First-principles data

* rhombohedral AlBiO3: r²SCANh calculated minimum direct energy gap 4.21 eV, calculated Eg^SOC 3.78 eV, density 8.53 g/cm³, decomposition energy (negative if stable) 59 meV atom⁻¹; vs measured: density 8.201 g/cm³ (perovskite, from unit-cell volume)